Simulation summary

With r²SCAN shifted to the HSE06 gap, we obtain for Li3LuSb2 (No. 164) a refractive index at 589 nm (across c) of 5.91 and a refractive index at 589 nm (along c) of 3.66.
Calculations on ZnSeF (No. 5) with r²SCAN shifted to the HSE06 gap yield a refractive index at 589 nm (nearly perpendicular to the bc plane) of 1.94, a refractive index at 589 nm (along b) of 1.96 and a refractive index at 589 nm (at 10° from c) of 2.37.
With r²SCAN+rVV10 shifted to the HSE06 gap, we obtain for C24H34N4NiS4 (No. 2) a refractive index at 589 nm (at 55° from b) of 1.70, a refractive index at 589 nm (at 42° from c) of 1.76 and a refractive index at 589 nm (at 32° from a) of 1.91.
With r²SCAN+rVV10 shifted to the HSE06 gap, we obtain for TlNp2Br6 (No. 12) a refractive index at 589 nm (at 17° from c) of 1.97, a refractive index at 589 nm (along b) of 2.05 and a refractive index at 589 nm (at 15° from a) of 2.17.
Calculations on Zr2Ni2AlBi (No. 122) with r²SCAN shifted to the HSE06 gap + spin-orbit coupling yield a refractive index at 589 nm (across c) of 4.62 and a refractive index at 589 nm (along c) of 4.80.
With r²SCAN shifted to the HSE06 gap, we obtain for ScFe2Si2 (Pbcm) a refractive index at 589 nm (along a) of 3.71, a refractive index at 589 nm (along b) of 4.06 and a refractive index at 589 nm (along c) of 3.67.
With r²SCAN shifted to the HSE06 gap + spin-orbit coupling, we obtain for Pb2CdO2I2 (No. 12) a refractive index at 589 nm (at 43° from c) of 2.48, a refractive index at 589 nm (along b) of 2.61 and a refractive index at 589 nm (at 11° from a) of 2.72.
With r²SCAN shifted to the HSE06 gap, we obtain for CeLuCu2O2S2 (No. 99) a refractive index at 589 nm (across c) of 2.67 and a refractive index at 589 nm (along c) of 2.52.